DFT results

1. In1 Sb1 (#187): DFT (r2SCAN) formation energy from the elements 0.18 eV per atom [experiment: In1 Sb1 (zincblende, F-43m): formation enthalpy -30.5 kJ/mol (300 K)]
2. Hg1 Pd6 Pt1 (#123): PET-OMat-S (machine-learned potential) formation energy from the elements -0.07 eV per atom
3. Fe1 Mn1 Pd1 Pt1 (#119): PET-OMat-S (machine-learned potential) formation energy from the elements -0.19 eV per atom
4. Al1 Ni2 Sc3 (#123): hybrid DFT (HSE06) formation energy from the elements -0.51 eV per atom
5. C2 Cr1 Mo1 (#187): RPA@r2SCAN formation energy from the elements -0.04 eV per atom
6. Co4 Ir3 Ru1 (#8): DFT (r2SCAN) (remark: doubtful) formation energy from the elements 0.10 eV per atom
7. Br1 Cr1 I2 (#63): r2SCAN+rVV10 (remark: not the ground state) formation energy from the elements -1.03 eV per atom
8. Co1 Fe4 Ni3 (#99): DFT-PBEsol (remark: doubtful) formation energy from the elements 0.02 eV per atom
9. Ge1 La4 Mg3 (#123): hybrid DFT (HSE06) (remark: doubtful: it includes the strain energy of another functional's geometry) formation energy from the elements -0.35 eV per atom
10. Ni1 Pt2 (#71), FM spin arrangement: RPA@PBEsol (remark: doubtful: it includes the strain energy of another functional's geometry) formation energy from the elements -0.06 eV per atom
11. As4 Ga6 In1 P3 (#160): DFT-PBEsol formation energy from the elements -0.31 eV per atom
12. C5H8Cl8Ta2O5 (#14): rVV10 formation energy from the elements -1.07 eV per atom
13. B2 Co1 (#59): DFT (r2SCAN) formation energy from the elements -0.05 eV per atom
14. Cr3 Hf2 N6 Zr1 (#189): TPSS formation energy from the elements -0.80 eV per atom
15. Rh3Ag2 (R-3m): DFT-PBEsol formation energy from the elements 0.11 eV per atom
16. Ag4Co3IrTe8 (R-3m): hybrid DFT (HSE06) (remark: doubtful: it includes the strain energy of another functional's geometry) formation energy from the elements -0.18 eV per atom
17. Cd1 Ga1 Ru1 (#63): DFT (r2SCAN) formation energy from the elements -0.03 eV per atom
18. Mo2 S1 Te3 (#164), ordered P3m1 structure with 14% unlike-atom pairs: DFT (LDA) formation energy from the elements -0.44 eV per atom
19. Al1 Ir2 Ti1 (#225): LAK formation energy from the elements -1.04 eV per atom
20. Mo2 Nb1 W5 (#131): MS-B86bl (remark: doubtful: it includes the strain energy of another functional's geometry) formation energy from the elements -0.04 eV per atom
21. TiSn3SSe7 (P3m1): AM05 (remark: doubtful: it includes the strain energy of another functional's geometry) formation energy from the elements -0.51 eV per atom
22. In1 Se1 Sn1 (#166): rev-vdW-DF2 formation energy from the elements -0.27 eV per atom
23. Ba1 Ca2 N1 P1 (#123): DFT (r2SCAN) formation energy from the elements -1.01 eV per atom
24. CH8N4O4S (#2): PBEsol+D3(BJ) (remark: doubtful: it includes the strain energy of another functional's geometry) formation energy from the elements -0.78 eV per atom
25. Ca1 Cu1 Mg5 Zn1 (#15): BEEF-vdW (remark: doubtful: it includes the strain energy of another functional's geometry) formation energy from the elements -0.09 eV per atom
26. Sn5Pb2Si3 (Imm2): DFT (r2SCAN) formation energy from the elements 0.20 eV per atom
27. Hf1 O6 Ta1 Zr1 (#63): DFT (r2SCAN) formation energy from the elements -3.36 eV per atom
28. Cu2 La1 O4 Sc1 (#164): GAM formation energy from the elements -1.95 eV per atom
29. CuInSeS (C2), P1 order with 50% unlike pairs: DFT (r2SCAN) formation energy from the elements -0.54 eV per atom
30. Pt2 S4 Se2 Zr1 (#156): hybrid DFT (HSE06) (remark: doubtful: it includes the strain energy of another functional's geometry) formation energy from the elements -0.82 eV per atom
31. MgTaPd2 (Cmmm): PET-MAD-S 1.6 (machine-learned potential) formation energy from the elements -0.41 eV per atom
32. Al1 B6 P1 Sb6 (#44): SevenNet-0 (machine-learned potential) formation energy from the elements 0.24 eV per atom